{"compound": "ordered Ge0.25Si0.75", "space_group": "P2/m", "system": "uniaxially strained by +1% along [100]", "method": "Tersoff (force field)", "lowest ω_opt(Γ) (< 0 if imaginary) [cm^-1]": 132.0}
{"compound": "FePtPdNi", "space_group": "Pmm2", "method": "MACE-MPA-0 (machine-learned potential)", "compression modulus [GPa]": 200}
{"compound": "GaIn4P3Sb2", "space_group": "Cm", "method": "PET-OMat-S+D3(BJ) (machine-learned potential)", "remark": "without LO-TO splitting", "ω_max(Γ) [cm^-1]": 333}
{"compound": "cubic rubidium sulfide", "system": "(001) in-plane biaxial strain of -1%", "method": "DFT-PBE", "strain-induced change in total energy [meV atom⁻¹]": 1.497, "average of the two in-plane principal stresses (tension taken as positive) [GPa]": -0.339}
{"compound": "Al8N5P3", "space_group": "P3m1", "method": "PET-OMat-S (machine-learned potential)", "lowest ω_opt(Γ) (< 0 if imaginary) [cm^-1]": 42.23}
{"compound": "Ti8CN7", "space_group": "Cmmm", "system": "(001) in-plane biaxial strain of +2%", "method": "PET-OMat-S (machine-learned potential)", "cell volume per atom [A^3/atom]": 10.0}
{"compound": "Re2Se3Te", "space_group": "P3m1", "method": "DFT-r2SCAN", "total magnetic moment per atom [Bohr magnetons per atom]": 0.13}
{"compound": "HfFe2BaO6", "space_group": "R3", "method": "DFT-PBEsol", "total magnetic moment per atom [Bohr magnetons per atom]": 0.00}
{"compound": "Ga2InAlO6", "space_group": "Cm", "method": "DFT-PBEsol", "D_calc [g cm⁻³]": 5.697, "mean NN distance [Å]": 1.890, "a-axis lattice constant [Å]": 12.33, "lattice parameter b [Å]": 3.075, "lattice parameter c [Å]": 5.984, "lattice parameter β (conventional cell) [°]": 104.3}
{"compound": "NiCo3Ge2Si2", "space_group": "Pm", "method": "DFT-PBE", "cell volume per atom [A^3/atom]": 12.7}
{"compound": "rhombohedral barium titanate", "space_group": "R3m", "system": "(0001) in-plane biaxial strain of -1%", "method": "MACE-MPA-0 (machine-learned potential)", "strain-induced change in total energy [meV atom⁻¹]": 2.529, "average of the two in-plane principal stresses (tension taken as positive) [GPa]": -3.092}
{"compound": "Mn3SeTe2", "space_group": "Imm2", "method": "DFT-PBEsol", "DOS within ~0.2 eV of E_F [states/eV per atom]": 0.527, "spin polarization near E_F [%]": -43.28, "max. atomic spin moment m_s [μB]": 4.275}